Computed values

ordered InTe0.5Se0.5 (space group Cm, monoclinic), -0.8% axial strain in the [100] direction / PBE+D3(BJ) (remark: doubtful: the gap is so narrow that the bands may be inverted) / electron effective mass 0.06 m_0
TiSiO4 (space group P2) / AM05 / electron effective mass 1.74 m_0
H2MnFeO4 (space group Pmc2_1, orthorhombic) / PET-OMat-S (machine-learned potential) (remark: without LO-TO splitting) / highest phonon wavenumber at q = 0 (without LO–TO splitting) 2956 cm^-1
GeSc2Se2Te2 (space group R-3m, rhombohedral), at 1 GPa / LDA / volume 26.1 Å³ per atom
Sr2SnRuO6 (space group I4/m, tetragonal) / GGA-PBEsol / ΔE_f -2.07 eV per atom
SnCuO2, ultrathin sheet, +3% in-plane uniaxial strain perpendicular to the shortest lattice vector / GGA-PBEsol (remark: doubtful) / work function φ 5.33 eV
cubic Rb3Bi, +0.75% axial strain in the [111] direction / SCAN / volume 45.4 Å³ per atom
TiSi (space group Cmmm, orthorhombic) / r2SCAN+rVV10 / density of states N(E) averaged over approximately E_F ± 0.2 eV 0.534 states/eV per atom
ordered Hg0.5Zn0.5Se0.5Te0.5 (space group R3m, rhombohedral), -1% axial strain in the [0001] direction / GGA-PBE / strain averaged over the two transverse directions 0.271 %
SiO2 (space group P6_222, hexagonal), +1% (0001) biaxial strain / optB88-vdW / electron effective mass 0.53 m_0 [measured: SiO2 (amorphous): electron mass = 0.5 m_e (film, tunnelling effective mass, thermally grown thin oxide, Fowler-Nordheim tunnelling)]
CoNiAl2 (space group P4/mmm, tetragonal), at 4.5 GPa / EAM (force field) / volume 11.3 Å³ per atom
Ta2MoGeSi5 (space group Cm, monoclinic) / PET-OMat-S (machine-learned potential) / ΔE_f -0.37 eV per atom